Simulation summary

With r²SCAN, we obtain for a Zn atom (bonded to 5 O at 1.95 to 2.32 Å) in amorphous multicomponent oxide with In, Ga and Zn cations in a mole ratio of 1:3:2 (defect-free, melt-quenched sample 6) (remark: such values missed their lab check; a learned potential made the glass) a ⁶⁷Zn quadrupole coupling C_Q (eQV_zz/h) of -22.6 MHz and a η$_Q$ of 0.33.